{"compound": "ZnNa2S2", "space_group": "Ibam", "method": "DFT (r2SCAN)", "maximum zone-center phonon frequency without the nonanalytic correction [1/cm]": 320, "ν (strongest Raman line) [1/cm]": 317, "Raman scattering efficiency of the strongest peak above 50 cm⁻¹ [10⁻⁹ per cm and steradian]": 107.0, "total Raman scattering efficiency above 50 cm⁻¹ (excluding LO modes) [10⁻⁹ per cm and steradian]": 248.5, "integrated intensity of the dominant Raman line normalised to the sum over all lines above 50 cm⁻¹ (LO lines excluded) [%]": 43}
{"compound": "ilmenite NbNaO3", "method": "DFT (r2SCAN)", "maximum zone-center phonon frequency without the nonanalytic correction [1/cm]": 795, "wavenumber of the most intense Raman band in the 120–400 cm⁻¹ region [1/cm]": 286, "Raman efficiency of the most intense line between 120 and 400 cm⁻¹ [10⁻⁹ per cm and steradian]": 92.7, "total Raman dS/dΩ (non-LO modes, 120–400 cm⁻¹) [10⁻⁹ per cm and steradian]": 283.7, "peak area of the strongest Raman mode in the 120–400 cm⁻¹ region normalized to the area of the entire spectrum [%]": 10}
{"compound": "CuYSi", "space_group": "P6_3/mmc", "method": "DFT (r2SCAN)", "maximum zone-center phonon frequency without the nonanalytic correction [1/cm]": 334, "lowest optical phonon frequency [1/cm]": 97, "root mean square phonon frequency ω_rms [1/cm]": 196}
{"compound": "K2P2S6", "space_group": "Immm", "method": "r2SCAN+rVV10", "maximum zone-center phonon frequency without the nonanalytic correction [1/cm]": 666, "wavenumber of the most intense Raman band in the 120–400 cm⁻¹ region [1/cm]": 181, "Raman efficiency of the most intense line between 120 and 400 cm⁻¹ [10⁻⁹ per cm and steradian]": 587.8, "total Raman dS/dΩ (non-LO modes, 120–400 cm⁻¹) [10⁻⁹ per cm and steradian]": 1494.2, "peak area of the strongest Raman mode in the 120–400 cm⁻¹ region normalized to the area of the entire spectrum [%]": 14}
{"compound": "Cd3Pt2La", "space_group": "P6/mmm", "method": "DFT (r2SCAN)", "maximum zone-center phonon frequency without the nonanalytic correction [1/cm]": 216, "lowest optical phonon frequency [1/cm]": 46, "La vibrational wavenumber (in phase with its own images) [1/cm]": 78}
{"compound": "Li7CaCu", "space_group": "P4mm", "method": "DFT (r2SCAN)", "maximum zone-center phonon frequency without the nonanalytic correction [1/cm]": 365, "lowest optical phonon frequency [1/cm]": 88, "Ca vibrational wavenumber (in phase with its own images) [1/cm]": 124}
{"compound": "RbSbCl2F4", "space_group": "C2/m", "method": "DFT (r2SCAN)", "maximum zone-center phonon frequency without the nonanalytic correction [1/cm]": 605, "wavenumber of the most intense Raman band in the 120–400 cm⁻¹ region [1/cm]": 325, "Raman efficiency of the most intense line between 120 and 400 cm⁻¹ [10⁻⁹ per cm and steradian]": 59.3, "total Raman dS/dΩ (non-LO modes, 120–400 cm⁻¹) [10⁻⁹ per cm and steradian]": 107.9, "peak area of the strongest Raman mode in the 120–400 cm⁻¹ region normalized to the area of the entire spectrum [%]": 25}
{"compound": "Li2CuP2", "space_group": "I-4m2", "method": "DFT (r2SCAN)", "maximum zone-center phonon frequency without the nonanalytic correction [1/cm]": 528, "lowest optical phonon frequency [1/cm]": 128, "root mean square phonon frequency ω_rms [1/cm]": 286}
{"compound": "Au3SrGe", "space_group": "P4/nmm", "method": "DFT (r2SCAN)", "maximum zone-center phonon frequency without the nonanalytic correction [1/cm]": 228, "lowest optical phonon frequency [1/cm]": 20, "Sr vibrational wavenumber (in phase with its own images) [1/cm]": 95}
{"compound": "PNCl2", "space_group": "I-42d", "method": "r2SCAN+D4", "maximum zone-center phonon frequency without the nonanalytic correction [1/cm]": 1286}
{"compound": "Hg3Se2F2", "space_group": "I213", "method": "DFT (r2SCAN)", "maximum zone-center phonon frequency without the nonanalytic correction [1/cm]": 227, "ν (strongest IR line) [1/cm]": 135, "fraction of the total IR intensity in the strongest line [%]": 35, "maximum IR mode intensity [km/mol per formula unit]": 470, "summed intensity of all IR-active modes per unit volume [km/mol per Å³]": 8.95}
{"compound": "Li2ThC3N6", "space_group": "R-3c", "method": "DFT (r2SCAN)", "maximum zone-center phonon frequency without the nonanalytic correction [1/cm]": 2238, "Raman efficiency of the most intense line between 120 and 400 cm⁻¹ [10⁻⁹ per cm and steradian]": 336.7, "total Raman dS/dΩ (non-LO modes, 120–400 cm⁻¹) [10⁻⁹ per cm and steradian]": 847.7, "peak area of the strongest Raman mode in the 120–400 cm⁻¹ region normalized to the area of the entire spectrum [%]": 27}
{"compound": "Mo2NaSbO8", "space_group": "C2", "method": "DFT (r2SCAN)", "maximum zone-center phonon frequency without the nonanalytic correction [1/cm]": 962, "wavenumber of the most intense Raman band in the 700–1400 cm⁻¹ region [1/cm]": 924, "Raman efficiency of the most intense line between 700 and 1400 cm⁻¹ [10⁻⁹ per cm and steradian]": 431.9, "total Raman dS/dΩ (non-LO modes, 700–1400 cm⁻¹) [10⁻⁹ per cm and steradian]": 1107.3, "peak area of the strongest Raman mode in the 700–1400 cm⁻¹ region normalized to the area of the entire spectrum [%]": 13}
{"compound": "demicheleite-(Cl) (BiSCl)", "method": "r2SCAN+rVV10", "maximum zone-center phonon frequency without the nonanalytic correction [1/cm]": 304, "ν (strongest Raman line) [1/cm]": 289, "Raman scattering efficiency of the strongest peak above 50 cm⁻¹ [10⁻⁹ per cm and steradian]": 2460.2, "total Raman scattering efficiency above 50 cm⁻¹ (excluding LO modes) [10⁻⁹ per cm and steradian]": 8794.3, "integrated intensity of the dominant Raman line normalised to the sum over all lines above 50 cm⁻¹ (LO lines excluded) [%]": 28}
{"compound": "Cu2NiYLu4", "space_group": "P4/mmm", "method": "DFT (r2SCAN)", "maximum zone-center phonon frequency without the nonanalytic correction [1/cm]": 144, "lowest optical phonon frequency [1/cm]": 39, "Y vibrational wavenumber (in phase with its own images) [1/cm]": 85}
{"compound": "Zr4CN3", "space_group": "R-3m", "method": "DFT (r2SCAN)", "maximum zone-center phonon frequency without the nonanalytic correction [1/cm]": 593, "lowest optical phonon frequency [1/cm]": 121, "root mean square phonon frequency ω_rms [1/cm]": 371}
{"compound": "Sn2KCl5", "space_group": "I4/mcm", "method": "r2SCAN+rVV10", "maximum zone-center phonon frequency without the nonanalytic correction [1/cm]": 254, "Raman efficiency of the most intense line between 120 and 400 cm⁻¹ [10⁻⁹ per cm and steradian]": 580.4, "total Raman dS/dΩ (non-LO modes, 120–400 cm⁻¹) [10⁻⁹ per cm and steradian]": 1167.2, "peak area of the strongest Raman mode in the 120–400 cm⁻¹ region normalized to the area of the entire spectrum [%]": 36}
{"compound": "NiCaLi2H4", "space_group": "I-42m", "method": "DFT (r2SCAN)", "maximum zone-center phonon frequency without the nonanalytic correction [1/cm]": 1604, "ν (strongest IR line) [1/cm]": 1591, "fraction of the total IR intensity in the strongest line [%]": 23, "maximum IR mode intensity [km/mol per formula unit]": 859, "summed intensity of all IR-active modes per unit volume [km/mol per Å³]": 48.79}
{"compound": "SiCH2Br2", "space_group": "Cc", "method": "r2SCAN+rVV10", "maximum zone-center phonon frequency without the nonanalytic correction [1/cm]": 3062, "wavenumber of the most intense Raman band in the 120–400 cm⁻¹ region [1/cm]": 345, "Raman efficiency of the most intense line between 120 and 400 cm⁻¹ [10⁻⁹ per cm and steradian]": 157.8, "total Raman dS/dΩ (non-LO modes, 120–400 cm⁻¹) [10⁻⁹ per cm and steradian]": 312.9, "peak area of the strongest Raman mode in the 120–400 cm⁻¹ region normalized to the area of the entire spectrum [%]": 27}
{"compound": "In3SrGe", "space_group": "I4mm", "method": "DFT (r2SCAN)", "maximum zone-center phonon frequency without the nonanalytic correction [1/cm]": 199, "lowest optical phonon frequency [1/cm]": 31, "Sr vibrational wavenumber (in phase with its own images) [1/cm]": 62}
{"compound": "Th2C7", "space_group": "P-3m1", "method": "DFT (r2SCAN)", "maximum zone-center phonon frequency without the nonanalytic correction [1/cm]": 1620, "lowest optical phonon frequency [1/cm]": 71, "root mean square phonon frequency ω_rms [1/cm]": 836}
{"compound": "BaCd2Tl2", "space_group": "I4/mmm", "method": "DFT (r2SCAN)", "maximum zone-center phonon frequency without the nonanalytic correction [1/cm]": 142, "lowest optical phonon frequency [1/cm]": 35, "Ba vibrational wavenumber (in phase with its own images) [1/cm]": 60}
{"compound": "RbSeO2F", "space_group": "P212121", "method": "DFT (r2SCAN)", "maximum zone-center phonon frequency without the nonanalytic correction [1/cm]": 907, "wavenumber of the most intense Raman band in the 120–400 cm⁻¹ region [1/cm]": 298, "Raman efficiency of the most intense line between 120 and 400 cm⁻¹ [10⁻⁹ per cm and steradian]": 29.2, "total Raman dS/dΩ (non-LO modes, 120–400 cm⁻¹) [10⁻⁹ per cm and steradian]": 146.4, "peak area of the strongest Raman mode in the 120–400 cm⁻¹ region normalized to the area of the entire spectrum [%]": 4}
{"compound": "L-SbOF", "method": "r2SCAN+D4", "maximum zone-center phonon frequency without the nonanalytic correction [1/cm]": 671, "ν (strongest Raman line) [1/cm]": 421, "Raman scattering efficiency of the strongest peak above 50 cm⁻¹ [10⁻⁹ per cm and steradian]": 580.7, "total Raman scattering efficiency above 50 cm⁻¹ (excluding LO modes) [10⁻⁹ per cm and steradian]": 1563.6, "integrated intensity of the dominant Raman line normalised to the sum over all lines above 50 cm⁻¹ (LO lines excluded) [%]": 37}
{"compound": "Cu4KAs2", "space_group": "R-3m", "method": "DFT (r2SCAN)", "maximum zone-center phonon frequency without the nonanalytic correction [1/cm]": 226, "lowest optical phonon frequency [1/cm]": 56, "K vibrational wavenumber (in phase with its own images) [1/cm]": 108}
{"compound": "PtLi2H2", "space_group": "Immm", "method": "DFT (r2SCAN)", "maximum zone-center phonon frequency without the nonanalytic correction [1/cm]": 2118, "lowest optical phonon frequency [1/cm]": 286, "H vibrational wavenumber (in phase with its own images) [1/cm]": 1208}
{"compound": "Cs2GeS3", "space_group": "C2/m", "method": "r2SCAN+rVV10", "maximum zone-center phonon frequency without the nonanalytic correction [1/cm]": 433, "wavenumber of the most intense Raman band in the 120–400 cm⁻¹ region [1/cm]": 353, "Raman efficiency of the most intense line between 120 and 400 cm⁻¹ [10⁻⁹ per cm and steradian]": 322.6, "total Raman dS/dΩ (non-LO modes, 120–400 cm⁻¹) [10⁻⁹ per cm and steradian]": 719.4, "peak area of the strongest Raman mode in the 120–400 cm⁻¹ region normalized to the area of the entire spectrum [%]": 31}
{"compound": "KLaWH9", "space_group": "P-6m2", "method": "DFT (r2SCAN)", "maximum zone-center phonon frequency without the nonanalytic correction [1/cm]": 1787, "lowest optical phonon frequency [1/cm]": 71, "H vibrational wavenumber (in phase with its own images) [1/cm]": 1176}
{"compound": "SnNb3H2", "space_group": "P4_2/mmc", "method": "DFT (r2SCAN)", "maximum zone-center phonon frequency without the nonanalytic correction [1/cm]": 1576, "lowest optical phonon frequency [1/cm]": 94, "H vibrational wavenumber (in phase with its own images) [1/cm]": 1291}
{"compound": "Li4SrPt", "space_group": "P6/mmm", "method": "DFT (r2SCAN)", "maximum zone-center phonon frequency without the nonanalytic correction [1/cm]": 459, "lowest optical phonon frequency [1/cm]": 53, "Sr vibrational wavenumber (in phase with its own images) [1/cm]": 76}
{"compound": "γ''-Ni3Nb", "space_group": "I4/mmm", "method": "DFT (r2SCAN)", "maximum zone-center phonon frequency without the nonanalytic correction [1/cm]": 243, "lowest optical phonon frequency [1/cm]": 180, "root mean square phonon frequency ω_rms [1/cm]": 190}
{"compound": "GeClF", "space_group": "P2_12_12_1", "method": "r2SCAN+rVV10", "maximum zone-center phonon frequency without the nonanalytic correction [1/cm]": 454, "wavenumber of the most intense Raman band in the 120–400 cm⁻¹ region [1/cm]": 277, "Raman efficiency of the most intense line between 120 and 400 cm⁻¹ [10⁻⁹ per cm and steradian]": 459.5, "total Raman dS/dΩ (non-LO modes, 120–400 cm⁻¹) [10⁻⁹ per cm and steradian]": 835.0, "peak area of the strongest Raman mode in the 120–400 cm⁻¹ region normalized to the area of the entire spectrum [%]": 30}